DFT results

formula  symmetry  functional  avg. 1NN shell distance (S site) [Å]
GeBiSbS4  Cm  rev-vdW-DF2  2.826
In6S7 (indium sulfide)  P2_1/m  PBEsol  2.654
HfS2 (hafnium sulfide)  P2_1/c  PBEsol  2.580
As2S3  C2/m  PBE+D3(BJ)  2.570
Al2S3  Cc  PBEsol  2.270
HfTiS4 (hafnium titanium sulfide)  P2_1/m  PBEsol  2.519
LaAlTa2S8 (lanthanum aluminum tantalum sulfide)  C2  r2SCAN  2.390
TaNbS5 (tantalum niobium sulfide)  P2_1/m  r2SCAN  2.506
InGaAl2S6 (indium gallium aluminum sulfide)  Cm  PBEsol  2.304
Sr4ScNbS8 (strontium scandium niobium sulfide)  C2/m  PBE  2.532
SnGeSb4S8  Cm  PBEsol  2.710
TaSbS5  P2/m  PBEsol  2.495